Computed values

formula; space group; system; observed; theory; remark; result
LiScO2; P41212; (001) surface, 8.2 Å film; -; MACE-MPA-0 (machine-learned potential); -; surface energy γ 1.19 J/m²
triclinic indium gallium aluminum phosphide (InGa4AlP6); P1, #1; v_Ga⁰ (site 3 of 4), 24-atom supercell; -; PBEsol; -; "calculated largest energy gap near the Fermi level 1.152 eV; calculated HOMO-LUMO energy gap ΔEHL 0.000 eV"
trigonal GeSi2C2Sn; P3m1, #156; Cu_i⁰, 24-atom host supercell, chemical potentials taken from the elemental phases; -; PBE; doubtful: it includes the strain energy of another functional's geometry; energy of formation 2.47 eV
rhombohedral BaTiO3; -; Ta_Ti, 1/7 substitution; -; RPBE; doubtful: it includes the strain energy of another functional's geometry; substitution energy E_sub 0.90 eV
wurtzite ZnTe; P63mc; (11-20) surface, 6.4 Å film; ZnTe (F-43m): electron affinity 3.5 eV (approximate value); PBEsol; -; CBM depth below vacuum 3.55 eV
rhombohedral magnesium zinc oxide (MgZn4O5); R3m, #160; v_O⁰ (site 2 of 5), 30-atom host supercell, chemical potentials taken from the elemental phases; -; optB88-vdW; doubtful: it includes the strain energy of another functional's geometry; energy of formation 5.87 eV
rhombohedral hafnium titanium nitride (HfTi4N5); R-3m, #166; v_N⁰ (site 2 of 3), 40-atom host supercell, chemical potentials taken from the elemental phases; -; PET-MAD-S 1.6 (machine-learned potential); -; energy of formation 2.73 eV
orthorhombic indium gallium aluminum arsenide (InGaAlAs3); Imm2, #44; (010) facet, thickness t = 8.3 Å; -; LDA; -; CBM depth below vacuum 4.09 eV
Hf2ZrCN2; Imm2; (010) surface, 9.1 Å film; -; PBE; -; calculated band gap Eg 0.00 eV
orthorhombic tantalum vanadium carbide (Ta4VC5); Immm, #71; (010) facet, thickness t = 4.4 Å; -; PBE; -; near-Fermi-level density of states (DOS, window half-width ≈ 0.2 eV) 0.389 states/eV per atom
Rh3Al; P63/mmc; (0001) surface, 6.5 Å film; -; LDA; -; work function 5.01 eV
orthorhombic indium aluminum nitride (InAlN2); Pmc21, #26; -; Al0.5In0.5N (alloy, wurtzite, P63mc): optical gap 2.56 eV (film, sputtered on sapphire, degenerate n-type 10^20-10^21 cm-3, Burstein-Moss shifted); HSE06@PBE; -; calculated minimum vertical band gap 2.501 eV
monoclinic Ga3AlPAs3; Cm, #8; (010) facet, thickness t = 4.0 Å; -; PBEsol; -; CBM depth below vacuum 3.77 eV
orthorhombic magnesium zinc fluoride (Mg3ZnF8); Immm, #71; -; -; PBEsol; -; "crystal density 3.622 g/cc; mean nearest-neighbor separation 1.992 Å; unit-cell edge length a 6.153 Å; b-axis lattice constant 6.568 Å; cell length c 6.586 Å; average distance from Mg to its 6 nearest neighbors 1.995 Å"
GaAlAs2; P3m1; -; -; PBE; doubtful: it includes the strain energy of another functional's geometry; formation energy -0.40 eV atom⁻¹
ilmenite-type MgSiO3; -; -; MgSiO3 (enstatite, Pbca): band gap 8.8 eV (300 K, normal-incidence specular reflectance); PBE; -; calculated band gap Eg 5.81 eV
Ti3In intermetallic; -; (0001) surface slab, roughly 7 Å in thickness, outermost In sites occupied by Ga; -; PBEsol; -; "mean nearest-neighbor separation 2.830 Å; thickness d from the bottommost to the topmost atom 4.567 Å; nearest-neighbour distance from a substitution site to the rest of the slab 2.835 Å"
tetragonal scandium indium nitride (ScInN2); P4/mmm, #123; (110) facet, thickness t = 6.8 Å; -; r2SCAN; -; "mean nearest-neighbor separation 2.245 Å; separation of the film's two opposite outermost atomic planes 4.631 Å; minimum atomic pair distance r_min 2.194 Å"
monoclinic magnesium zinc chloride (MgZnCl4); C2/m, #12; two-dimensional structure, number of layers: 4; -; HSE06@PBE; -; ionization potential (IP) 8.93 eV
α-CuInSe2; -; (110) facet, thickness t = 4.1 Å; CuInSe2 (chalcopyrite, I-42d): electron affinity 4.58 eV (300 K); r2SCAN; -; CBM depth below vacuum 3.85 eV
NbW3S8; Cm; sheet, 2 layers; -; r2SCAN+D3(BJ); -; cleavage energy Ecl 0.53 J/m²
Zr2Br3Cl5; P1; -; -; PBE+D3(BJ); -; average distance from Br to the nearest atom 2.533 Å
TiNI; -; two-dimensional structure; -; PBEsol; -; "unit-cell edge length a 3.489 Å; b-axis lattice constant 3.939 Å; thickness d from the bottommost to the topmost atom 5.726 Å"
BaLiAgGeSe4; I-4; -; -; PBEsol; -; bulk modulus K 39 GPa
Pb3Si2GeC6; P31m; -; -; PBE; -; bulk modulus K 128 GPa
tetragonal ThOSe; P4/nmm, #129; As_Se, 1/8 substitution; -; PBEsol; doubtful; "total magnetization of the cell 0.106 Bohr magnetons; max. atomic spin moment ms 0.033 Bohr magnetons"
cubic In4Sb3As; P-43m, #215; -; -; LDA; -; calculated HOMO-LUMO energy gap ΔEHL 0.000 eV
PdTa2S3TeSe2; -; two-dimensional structure; -; PBEsol; -; near-Fermi-level density of states (DOS, window half-width ≈ 0.4 eV) 0.225 states/eV per atom
hexagonal indium gallium selenide (InGaSe2); P63mc, #186; two-dimensional structure, number of layers: 3; -; PBE+D3(BJ); doubtful; ionization potential (IP) 5.17 eV
trigonal Al3GaTe2Se2; P3m1, #156; -; -; PBE+D3(BJ); -; bulk modulus K 29 GPa
rutile (TiO2); -; (100) facet, thickness t = 11.5 Å; TiO2 (rutile, P42/mnm): electron affinity 4 eV (single crystal, derived from Au barrier height, assuming effective mass 9 m0, Au Schottky barrier); r2SCAN; -; CBM depth below vacuum 5.59 eV
monoclinic Ge7Si; C2/m, #12; (110) facet, 13.0 Å slab, dangling bonds saturated with H; -; HSE06@PBE; -; calculated minimum vertical band gap 1.137 eV